Simulation summary

r2SCAN+rVV10 run on Y2IrNi (Amm2, orthorhombic), (010) facet, 7.7 Å thick film finished: calculated band-gap energy = 0.00 eV
r2SCAN+D3(BJ)-ATM run on La5Ir2Zn5 (C2/m, monoclinic) finished: calculated band-gap energy = 0.00 eV
HSE12s run on CoNi2Cu (P4/mmm, tetragonal), (110) facet, 5.2 Å thick film finished: calculated band-gap energy = 0.00 eV
HSE06 run on Co3Ag (P-6m2), (11-20) surface, 5.2 Å film finished: calculated band-gap energy = 0.00 eV
PBEsol run on CaLaCuTe3 (P21/m, monoclinic), (010) facet, 8.6 Å thick film finished: calculated band-gap energy = 1.22 eV
MS-PBEl run on BaIr2BAs (I4mm, tetragonal), (100) facet, 11.9 Å thick film finished: calculated band-gap energy = 0.00 eV
r2SCAN+SOC run on Hf2CN (P4/nmm, tetragonal), (100) facet, 9.7 Å thick film finished: calculated band-gap energy = 0.00 eV
HISS run on Pt5Au (P4/mmm, tetragonal), (110) facet, 7.9 Å thick film finished: calculated band-gap energy = 0.00 eV
r2SCAN+rVV10+SOC run on Li2ThBr6 (P-31m, trigonal), two-dimensional crystal, thickness of 2 layers finished: calculated band-gap energy = 4.35 eV
SG4 run on FrLiZnPo2 (I-4m2, tetragonal) finished: calculated band-gap energy = 0.49 eV
HSE06 run on Ti4VPd3 (P4/mmm, tetragonal) finished: calculated band-gap energy = 0.00 eV
rVV10 run on W2S3Te (P2/m, monoclinic), two-dimensional crystal, 1L finished: calculated band-gap energy = 1.51 eV